DFT results

We ran r2SCAN+rVV10 on the reaction Ga(C2H5)3(g) → Ga(C2H5)2* + C2H5* (dissociative adsorption) at the two atoms of one dimer (bare As and bare As) on bare GaAs(001)-c(4×4) (β structure) (dimer at the centre of its block, simulation cell of 1.28 nm²) and found that its d(Ga–As) at the TS (bond formed) is 4.13 Å, its d(C–As) at the TS (bond formed) is 2.32 Å, its d(Ga–C) at the TS (bond cleaved) is 2.46 Å and its lower bound on the imaginary frequency of the transition state is 197 cm⁻¹.